r²SCAN gives the Σ27 (115)[1-10] symmetric tilt grain boundary in bcc Ta (remark: not checked against measurements; may depend on the cell's size) a W_sep (to plain, relaxed crystal faces) of 4.29 J/m2.